HSE12 predicts that a neutral silicon-on-copper antisite defect (site 1 of 3) in Sr2NiCu3Si2 in P3m1 (32-site supercell) has an electronic density of states near the Fermi level (within about 0.4 eV) of 0.288 states/eV per atom.

HSE06 predicts that a neutral yttrium vacancy in Y4Bi3 in I-43d (28-site supercell) has an electronic density of states near the Fermi level (within about 0.4 eV) of 0.775 states/eV per atom.

HISS gives a neutral tin vacancy (site 2 of 2) in ScPt12Sn3 in P4/mmm (32-site supercell) an electronic density of states near the Fermi level (within about 0.4 eV) of 0.452 states/eV per atom.

PBEsol predicts that arsenic at the phosphorus position in Zr5Sn3P in P6_3/mcm (1-in-4 replacement) has an electronic density of states near the Fermi level (within about 0.4 eV) of 0.506 states/eV per atom.

HSE06 gives a neutral Zn vacancy (14-fold site) in TaCu2Zn3 in P4/mmm (24-atom cell) an electronic density of states near the Fermi level (within about 0.4 eV) of 0.304 states/eV per atom.

vdW-DF2 gives Mg4LaZn8 in C2/m an electronic density of states near the Fermi level (within about 0.4 eV) of 0.333 states/eV per atom.

BLYP gives NiCu2Sn4 in C2/m an electronic density of states near the Fermi level (within about 0.4 eV) of 0.397 states/eV per atom.

r2SCAN gives iron at the copper position in Mg3Y2Cu in R-3m (1-in-4 replacement) an electronic density of states near the Fermi level (within about 0.4 eV) of 0.849 states/eV per atom, an electron spin polarization in an energy window around EF of -7.77 % and a largest local magnetic moment (spin contribution) of 3.183 μ_B.

HSE06 gives Co2Ni4Al9 in R3 an electronic density of states near the Fermi level (within about 0.4 eV) of 0.300 states/eV per atom.

PBEsol predicts that BaPd2Al3 in Cmcm has an electronic density of states near the Fermi level (within about 0.4 eV) of 0.445 states/eV per atom.

LDA gives Y10In3Te3 in P-62m an electronic density of states near the Fermi level (within about 0.4 eV) of 0.832 states/eV per atom.

optB88-vdW gives NbMoWSe6 in Cm an electronic density of states near the Fermi level (within about 0.4 eV) of 0.403 states/eV per atom.

r²SCAN-L gives RhCo7 in P-6m2 an electronic density of states near the Fermi level (within about 0.4 eV) of 0.928 states/eV per atom, an electron spin polarization in an energy window around EF of -53.27 % and a largest local magnetic moment (spin contribution) of 1.730 μ_B.

r2SCAN gives gallium at the aluminum position (next to 3 Ni and 3 Pd) in Zr2PdNi3Al2 in P3m1 (1-in-8 replacement) an electronic density of states near the Fermi level (within about 0.4 eV) of 0.572 states/eV per atom.

r2SCAN gives palladium at the copper position (site 6 of 6) in Cu11Sb3 in Pm (1-in-22 replacement) an electronic density of states near the Fermi level (within about 0.4 eV) of 0.253 states/eV per atom.

r2SCAN gives a neutral calcium vacancy (site 2 of 2) in CaPtAs in P-6m2 (36-site supercell) (remark: doubtful) an electronic density of states near the Fermi level (within about 0.4 eV) of 0.455 states/eV per atom.

r2SCAN predicts that PtNi14Cu in Amm2 has an electronic density of states near the Fermi level (within about 0.4 eV) of 1.091 states/eV per atom, an electron spin polarization in an energy window around EF of -70.51 % and a largest local magnetic moment (spin contribution) of 0.832 μ_B.

r²SCAN+rVV10 gives ruthenium at the cobalt position in Ti2Co6B in Fm-3m (1-in-24 replacement) (remark: doubtful) an electronic density of states near the Fermi level (within about 0.4 eV) of 0.416 states/eV per atom, an electron spin polarization in an energy window around EF of -58.98 %, a cell spin magnetic moment of 12.37 μ_B and a largest local magnetic moment (spin contribution) of 0.967 μ_B.

r2SCAN gives gold at the palladium position in CoPdZn6 in P4/mmm (1-in-4 replacement) an electronic density of states near the Fermi level (within about 0.4 eV) of 0.475 states/eV per atom.

HSE06 predicts that silver at the gold position (next to 2 In, 2 Sb and 2 Sn) in Au4InSnSb2 in I4/mmm (1-in-16 replacement) has an electronic density of states near the Fermi level (within about 0.4 eV) of 0.415 states/eV per atom.

rev-vdW-DF2 predicts that Ca3In4Ge2 in P31m has an electronic density of states near the Fermi level (within about 0.4 eV) of 0.373 states/eV per atom.

PBEsol predicts that Zr2Ti3Si4 in P2_1/c has an electronic density of states near the Fermi level (within about 0.4 eV) of 0.614 states/eV per atom.

r2SCAN gives a neutral chromium vacancy in CrAl7 in Fm-3m (32-site supercell) an electronic density of states near the Fermi level (within about 0.4 eV) of 0.376 states/eV per atom, an electron spin polarization in an energy window around EF of 1.66 %, a cell spin magnetic moment of 9.991 μ_B and a largest local magnetic moment (spin contribution) of 3.273 μ_B.

r2SCAN predicts that niobium at the tungsten position in WIrO6 in Fm-3m (1-in-4 replacement) has an electronic density of states near the Fermi level (within about 0.4 eV) of 0.497 states/eV per atom.

HSE06 gives Zr6Al2P in P-62m an electronic density of states near the Fermi level (within about 0.4 eV) of 0.668 states/eV per atom.

r2SCAN gives an isolated sheet of GdTe3 an electronic density of states near the Fermi level (within about 0.4 eV) of 0.233 states/eV per atom and a largest local magnetic moment (spin contribution) of 7.080 μ_B.

optB88-vdW gives Mg15Si in P-6m2 an electronic density of states near the Fermi level (within about 0.4 eV) of 0.405 states/eV per atom.

vdW-DF gives a neutral hafnium vacancy in Sr2HfAlO6 in Fm-3m (40-site supercell) an electronic density of states near the Fermi level (within about 0.4 eV) of 0.826 states/eV per atom.

HISS gives a neutral Zn vacancy (site 2 of 2) in TiRh4Zn2Ga in P4/mmm (32-atom cell) an electronic density of states near the Fermi level (within about 0.4 eV) of 0.226 states/eV per atom.

GAM predicts that ordered Ta0.5Nb0.5C in P-6m2 (remark: doubtful: the k-mesh, or the interpolation on it, may be too coarse) has an electronic density of states near the Fermi level (within about 0.4 eV) of 0.392 states/eV per atom.

vdW-DF-C09 predicts that copper at the ruthenium position in W2RuNi in P4/mmm (1-in-8 replacement) has an electronic density of states near the Fermi level (within about 0.4 eV) of 0.629 states/eV per atom.

r²SCAN+SOC predicts that mercury at the aluminum position in MgAu8Al2 in P-1 (1-in-6 replacement) has an electronic density of states near the Fermi level (within about 0.4 eV) of 0.244 states/eV per atom.